DFT results

1. Rb2La2SSe3 (P3m1), on the lattice of Cs2La2SSe3: HSE06 hybrid DFT computed bandgap 3.1 eV